Formula & Case & Functional & Remark & min. d(S–W), adsorbate S to surface W [Å] & Largest-magnitude change in S-H bond length on adsorption (signed) [Å] \\
\hline
H2S/W(110), clean surface & non-dissociative adsorption, θ = 0.88 nm⁻² & r2SCAN+rVV10 & at best metastable, as a reacted form is lower in r2SCAN+rVV10 & 2.44 & 0.024 \\